1. •N≡Ga3 center near the Si$_3$N$_4$ interface with polar GaN surfaces, interface 2 (Si$_3$N$_4$ on N-polar GaN(000$\bar{1}$)), 1.0 Å into the GaN: HSE06 (remark: one site in one model; shallow levels aren't counted; the defect moves or rebonds away from this site) thermodynamically stable charge state for E$_F$ at the GaN valence band maximum 1 e, stable defect charge state at E$_F$ = E$_C$ of GaN -1 e
2. 4H-silicon carbide, $\mathrm{Cl_{C}}$-$\mathrm{F_{i}}$ pair, ground-state configuration in each charge state: HSE06 (remark: not checked against measurements) (+1/0) charge transition level above the VBM at -1.5% hydrostatic volume change 2.476 eV, (+1/0) charge transition level above the VBM at +1.5% hydrostatic volume change 2.443 eV, (+1/0) charge transition level above the VBM at -2% biaxial strain in the (001) plane 2.453 eV, (+1/0) charge transition level above the VBM at +2% biaxial strain in the (001) plane 2.270 eV, (+1/0) charge transition level above the VBM at -1% strain under uniaxial stress along [100], most favorable defect orientation 2.393 eV, (+1/0) charge transition level above the VBM at +1% strain under uniaxial stress along [100], most favorable defect orientation 2.394 eV
3. bare Mo(110) slab, reaction Ru(tmm)(CO)3 → C7H5O3Ru* + H* (by C-H scission; Ru(tmm)(CO)3 = tricarbonyl(trimethylenemethane)ruthenium) at a full inhibitor layer of acetic acid (bound by AcOH → C2H3O* + O* + ½ H2; 3.9 per nm²), less one molecule per cell,, A = 1.54 nm², P = 10 Pa: transition-state theory on optB88-vdW//r²SCAN+rVV10 (remark: not checked against measurements; with estimated vibrations) Arrhenius activation energy at 250 °C, relative to the adsorbed state 0.98 eV, lg(k/s⁻¹) for the reaction starting from the adsorbed state, 250 °C 3.7, log10 of the reactive uptake coefficient at 250 °C -9.3
4. tantalum in Im$\bar{3}$m, #229, [100] tensile test at a constant confining pressure of 4 GPa, other stresses relaxed, stress and strain measured from the hydrostatically compressed state: PBEsol σ$_{true}$ (tension, ε = 1%) 1.68 GPa, σ$_{true}$ (tension, ε = 2.5%) 4.15 GPa, σ$_{true}$ (tension, ε = 5%) 7.74 GPa, σ$_{true}$ (tension, ε = 7.5%) 10.5 GPa, σ$_{true}$ (tension, ε = 10%) 13.0 GPa, σ$_{true}$ (tension, ε = 12.5%) 14.9 GPa
5. gas-phase reaction Mg(iPr-amd)2 + NH3 → Mg(NH2)(iPr-amd) + HiPr-amd, iPr-amd: N,N'-diisopropylacetamidinato: transition-state theory on r²SCAN-D4//PBE0-D3(BJ) (remark: not checked against measurements; the saddle lies below the separated products; the reactants first form a complex; the barrier from the reactants' complex may be much higher) log10 of the pseudo-first-order rate coefficient (s⁻¹) at 200 °C under 100 Pa of the co-reactant -3.0, log10 of the pseudo-first-order rate coefficient (s⁻¹) at 300 °C under 100 Pa of the co-reactant -0.6, log10 of the pseudo-first-order rate coefficient (s⁻¹) at 400 °C under 100 Pa of the co-reactant 1.1
6. ferroelectric o-phase (Pca21) Hf$_{0.5}$Zr$_{0.5}$O$_2$ (001) layer between two grounded O-terminated IrO$_2$ (100) contacts, 8 cation planes thick, ordered alloy, rutile IrO2 strained to fit the film, abrupt single-domain model, polarization counted from cubic fluorite, planes counted from the interface that the polarization points away from: r²SCAN+rVV10 (remark: not checked against measurements; the film became distorted at an interface) cation–anion polar displacement along the film normal in cation plane 2 0.09 Å, cation–anion polar displacement along the film normal in cation plane 3 0.18 Å, cation–anion polar displacement along the film normal in cation plane 4 0.18 Å, cation–anion polar displacement along the film normal in cation plane 5 0.18 Å, cation–anion polar displacement along the film normal in cation plane 6 0.18 Å, cation–anion polar displacement along the film normal in cation plane 7 0.17 Å
7. amorphous HfO$_2$ with 6.7 OH per 100 Å² of surface, reaction Zr(NMe2)4 → ZrC8H24N4(H)* (in which the surface's O-H bond parts, with what it took from the surface in brackets; Zr(NMe2)4 = tetrakis(dimethylamido)zirconium), A = 1.19 nm², P = 10 Pa: transition-state theory on optB88-vdW//r²SCAN+rVV10 (remark: r2SCAN+rVV10 missed its lab check on sticking probabilities; from a constrained structure, not a true saddle; one patch of a glass that a learned potential made; with estimated vibrations) log10 of the reverse rate constant in s⁻¹ at 250 °C 6.7, log10 of forward reaction events per site per second at 250 °C, disregarding the reverse reaction 4.1
8. aluminum arsenide, $\mathrm{Ir_{Al}}$: DD-RSH-CAM (remark: spin-orbit coupling matters here, and is left out; less sure for a partly filled d or f shell; a charge may not be stable) (+2/+1) double donor level above the valence band 0.11 eV, (+2/+1) double donor level below the conduction band 2.12 eV, (-1/-2) double acceptor level above the valence band 2.21 eV, (-1/-2) double acceptor level below the conduction band 0.03 eV
9. amorphous gallium-zinc oxide (5:1 Ga:Zn), O atom (neighbours Ga at 1.87 Å (which has 3 O), Ga at 1.88 Å (5 O), Ga at 1.95 Å (5 O); 2.82 Å from the defect) at an O vacancy holding one H (charge 0; as H on metal; the missing O was bonded to 3 Ga; nearest metals Ga at 1.7 Å, Ga at 1.8 Å, Ga at 2.0 Å, Ga at 3.2 Å and Ga at 3.5 Å): LAK on r²SCAN geometries (remark: a learned potential made the glass; this form is never the stable one in HSE06) s-projected atomic spin population (PAW sphere) 0.008 electrons, p-projected spin density integrated over the atomic PAW sphere 0.040 electrons
10. amorphous InGaZnO_x (In/Ga/Zn molar ratio 3/1/2), O atom (bonded to 1 In, 1 Ga and 2 Zn at 1.94 to 2.19 Å), pristine structure from quench run 2: LAK on r²SCAN geometries (remark: such values missed their lab check; a learned potential made the glass) electric quadrupole coupling constant C_Q of the O-17 nucleus -3.43 MHz
11. gas-phase dissociative electron attachment e⁻ + GeMe3(tBu) → GeMe2(tBu)⁻ + CH3: ωB97M-V//ωB97X-D3(BJ) (remark: not checked against measurements) thermochemical threshold at 0 K 2.10 eV
12. the antiphase boundary on (1 1 0) with displacement vector 1/2[1 -1 1] in CsCl-type ScAl: r²SCAN interface excess volume per area 0.24 Å, d$_{min}$(Al-Al) 2.70 Å, nearest-neighbour Al–Sc spacing (minimum) 2.89 Å, d$_{min}$(Sc-Sc) 3.14 Å
13. low-density amorphous structure of InGaZnO$_4$ at 5.53 grams per cubic centimetre, Zn atom (with a share of the trapped electrons; neighbours O at 1.94, 1.99 and 1.99 Å; nearest metal Ga at 2.55 Å; 1.75 Å from the defect) at an O vacancy (charge 0; the missing O was bonded to 1 In, 1 Ga and 2 Zn; nearest metals Ga at 1.6 Å, Zn at 1.8 Å, In at 2.2 Å, Zn at 2.6 Å and Ga at 3.5 Å): LAK ΔSCF on r²SCAN geometries (remark: not checked against measurements; a learned potential made the glass) Zn 2p chemical shift in binding energy, referenced to the average of all Zn sites in the defect-free film -0.18 eV
14. gas-phase reaction AlMe2(CF3) → AlMe(CF3) + Me: ωB97M-V//PBE0-D3(BJ) in PySCF (remark: not checked against measurements) bond dissociation enthalpy, ΔH_298 359.4 kJ mol⁻¹
15. isolated system of one neutral silicon atom and one neutral zirconium atom, lowest state found, φ defined by V(r) = (Z_1Z_2e²/4πε_0r)φ(r): scalar-relativistic r²SCAN (remark: not checked against measurements) screening function of the repulsive pair potential at 0.5 Å 0.0689, screening function of the repulsive pair potential at 0.6 Å 0.0463, screening function of the repulsive pair potential at 0.7 Å 0.0330, screening function of the repulsive pair potential at 0.8 Å 0.0247
16. the aqueous cleavage of the Si-N bond of Si(NH2)3-NHSiH3 (a cluster model of silicon nitride) by acid hydrolysis with H3O⁺, 3 further explicit waters, etchant at 1 mol/L, associative path: LC-ωPBE-D3(BJ)/SMD//B3LYP-D4 (remark: this method missed its lab check) G(INT3, adduct) − G(separated reactants) at 25 °C -27.9 kJ mol⁻¹, Gibbs free energy of the fourth transition state (3 H transfers) relative to the separated reactants at 25 °C -20.8 kJ mol⁻¹, ΔG for forming the fourth intermediate, an adduct, from the isolated reactants at 25 °C -100.4 kJ mol⁻¹, G$_{rel}$ of the 5th intermediate (adduct, T = 25 °C, referenced to separated reactants) -60.0 kJ mol⁻¹, Gibbs energy of the sixth transition state relative to the separated reactants (H transfer, 25 °C) -57.6 kJ/mol, G(Int6, adduct) − G(separated reactants) at 25 °C -69.2 kJ mol⁻¹